We ran HSE06@PBE on the (010) facet of orthorhombic Ca<sub>2</sub>PbO<sub>4</sub> (Pbam) (film thickness 4.9 Å) and found that its ionization potential is 6.1 eV. We ran HSE06@PBE on the (010) facet of monoclinic GaAlAs<sub>2</sub> (Cm) (film thickness 10.0 Å) and found that its ionization potential is 5.7 eV. When a (110)-oriented film of HgSe (~9 Å thick, outermost Se replaced by Te) is calculated with LDA+SOC, the ionization potential is 4.9 eV. We ran HSE06 on the (11-20) surface of CuPt-ordered In2PAs (R3m) (4.2 Å film) and found that its ionization potential is 5.6 eV. We ran PBEsol on the (110) facet of zinc blende BN (film thickness 16.6 Å) and found that its ionization potential is 6.7 eV. When an atomically thin sheet of rhombohedral In<sub>2</sub>TeSe (R3m) (1 monolayer) is calculated with r2SCAN+D3(BJ) (remark: doubtful), the ionization potential is 5.9 eV. When the (110) surface of BaThTe4 (C2/m) (17.1 Å film) is calculated with r2SCAN+D4, the ionization potential is 4.7 eV. We ran PBEsol on the (10-10) facet of hexagonal MgLiP (P-62m) (film thickness 5.7 Å) and found that its ionization potential is 3.9 eV. When the (110) facet of rock salt NaCl (Fm-3m) (film thickness 10.1 Å) is calculated with PBE+rVV10L, the ionization potential is 6.2 eV. When NaCl (Fm-3m) is measured, the ionisation energy is 8.54 eV (photoelectric threshold). We ran r2SCAN+D3(BJ) on an atomically thin sheet of monoclinic Sn<sub>3</sub>GeS<sub>8</sub> (P2/m) (2 ML) and found that its ionization potential is 6.9 eV. When the (010) facet of monoclinic Ti<sub>2</sub>SiTe<sub>6</sub> (C2/m) (film thickness 3.6 Å) is calculated with PBE, the ionization potential is 5.2 eV. When a (100)-oriented film of ZrO<sub>2</sub> (~10 Å thick, outermost O replaced by S) is calculated with PBEsol, the ionization potential is 6.6 eV. When the (110) facet of cubic NaI (Fm-3m) (film thickness 9.1 Å) is calculated with r2SCAN, the ionization potential is 6.0 eV. Measurements on NaI (Fm-3m) find an ionisation energy of 7.3 eV (photoemission threshold). We ran rSCAN on the (001) surface of Sb3N5 (Cmcm) (15.6 Å film) and found that its ionization potential is 6.0 eV. We ran LDA on an atomically thin sheet of rhombohedral BiSbSeTe<sub>2</sub> (R3m) (2 ML) (remark: doubtful) and found that its ionization potential is 5.2 eV. We ran HSE06 on the (11-20) facet of trigonal InGaAlSb<sub>3</sub> (P3m1) (film thickness 4.4 Å) and found that its ionization potential is 5.3 eV. We ran HSE06@PBE on the (10-10) facet of wurtzite MgSe (film thickness 14.6 Å) and found that its ionization potential is 6.9 eV. We ran PBE+D3(BJ) on an atomically thin sheet of tetragonal LiCuBr<sub>2</sub> (P-4m2) (2 ML) and found that its ionization potential is 5.5 eV. When a sheet of WSSe (P3m1) (3 layers) is calculated with MS2 (remark: doubtful), the ionization potential is 4.6 eV. When the (110) surface of YScN2 (P4/mmm) (7.1 Å film) is calculated with HSE06, the ionization potential is 3.7 eV. When an atomically thin sheet of BP is calculated with optB86b-vdW, the ionization potential is 5.2 eV. We ran HSE06 on a neutral titanium-on-magnesium antisite defect in a sheet of MgTiO<sub>3</sub> (30 atoms/cell) (remark: doubtful) and found that its ionization potential is 2.1 eV. When the (10-10) surface of Cu2InAlO4 (P-3m1) (8.0 Å film) is calculated with r2SCAN+D3(BJ)-ATM, the ionization potential is 4.8 eV. When an atomically thin sheet of rhombohedral Sn<sub>3</sub>SSe<sub>5</sub> (R3) (1 monolayer) is calculated with LDA (remark: doubtful), the ionization potential is 6.0 eV.